[PBEsol] monoclinic LaSc4InN6 in C2/m: La-site bond length averaged over the 6 nearest neighbours = 2.455 Å
[PBE] monoclinic La2GeSiO7 in Cm: La-site bond length averaged over the 6 nearest neighbours = 2.437 Å
[PBEsol] monoclinic Ba2LaNbO6 in C2/m: La-site bond length averaged over the 6 nearest neighbours = 2.370 Å
[PBE] monoclinic LuLaTa2O8 in P2: La-site bond length averaged over the 6 nearest neighbours = 2.430 Å
[PBEsol] LiLaO2 in C2/m: La-site bond length averaged over the 6 nearest neighbours = 2.427 Å
[r2SCAN] monoclinic LaScTa2O8 in P2: La-site bond length averaged over the 6 nearest neighbours = 2.398 Å
[PBE] Ba2LaTaO6 in C2/m: La-site bond length averaged over the 6 nearest neighbours = 2.398 Å